When the (100) surface of CaCo2B2N (space group I4/mmm, #139) (5.1 Å thick) is calculated with HSE12s, the calculated band gap Eg is 0.00 eV. When Ba2SrFe3O9 (space group P-3m1, #164) is calculated with PBEsol+DMFT, the largest persistent d-electron local moment in the paramagnet is 3.823 Bohr magnetons and the largest unscreened (instantaneous) d-shell local moment is 3.977 Bohr magnetons. When Cd3HgSe4 (space group Amm2, #38) is calculated with r2SCAN, the Debye temperature (elastic) is 170.3 K. We ran r²SCAN+D3(BJ) on a sheet of As2OS2 (space group P1) (1 layer) and found that its cleavage energy Ecl is 0.32 J/m2. We ran PBE0 on SiSe2 (space group P2_1/c, #14) and found that its calculated maximum bandgap in the neighbourhood of the Fermi energy is 4.187 eV and its calculated E_LUMO − E_HOMO is 4.187 eV. In the lab, SiSe2 (phase not stated) shows a band gap of 2.4 eV. We ran PBEsol on Na2AgPO4 (space group I-42m, #121) and found that its effective mass of electrons is 0.46 m₀. When a Pt_Ir center in IrSn (space group P-3m1, #164) (1 out of 18) is calculated with SevenNet-l3i5 (machine-learned potential), the substitution energy E_sub is -0.79 eV. When a sheet of Hf3TiTe8 (space group R-3m) (3 layers) is calculated with rVV10, the vacuum work function is 4.98 eV. When the (010) surface of LuO2 (space group C2/m, #12) (3.6 Å thick) is calculated with PBEsol, the surface energy σ is 1.33 J/m2. We ran PET-OMat-S (machine-learned potential) on a Zr_Sc center (site 2 of 2) in Sc2Ga2AlN5 (space group R3m, #160) (1 out of 8) and found that its substitution energy E_sub is 0.83 eV. When AgNi5Te8 (space group I-4m2) is calculated with r²SCAN+SOC, the near-Fermi-level density of states (DOS, window half-width ≈ 0.4 eV) is 0.611 states/eV per atom. We ran PBEsol on Sc3Ru3Ge2Si (space group P-62m, #189) and found that its cell volume per atom is 15.4 Å^3/atom.